Computed values

low-density amorphous InGaZnO4 (5.53 g/cm³), In atom (with a share of the trapped electrons; neighbours O at 2.20, 2.24, 2.26 and 2.34 Å; nearest metal Zn at 2.70 Å; 3.88 Å from the defect) at interstitial H (charge -1; as a hydroxyl; nearest metals In at 2.5 Å, In at 2.7 Å, Ga at 2.9 Å, In at 3.0 Å and Ga at 3.0 Å)
functional: r2SCAN ΔSCF
remark: not checked against measurements; a learned potential made the glass; it may ionize in a larger cell; metals trap two of the electrons, and in HSE06 such forms are almost never as stable as charge +1; without the cell's charged background, about 0.2 eV higher per unit of positive charge
In 3d core-level binding energy shift relative to the In average in the defect-free film: -0.60 eV